We ran DFT-LDA on rock-salt MgO with 1 B for Mg and 1 Li for Mg in 16 formula units (lowest arrangement found, stress-free, space group Cm, pseudocubic axes a ≤ b ≤ c) (remark: not checked against measurements; includes local shifts around the defects) and found that its average polar shift of Mg in the a direction is 0.020 Å, its average b-axis polar displacement of magnesium atoms is 0.020 Å, its polar displacement parallel to c averaged over magnesium sites is 0.040 Å and its polarization P from ionic displacements and formal charges is 24.9 μC/cm2.